DFT results

titanium disulfide (TiS₂) (#164) | r2SCAN | magnetic moment 0.00 μ_B/atom
TaWCoBi (Cmcm) | r2SCAN | magnetic moment 0.00 μ_B/atom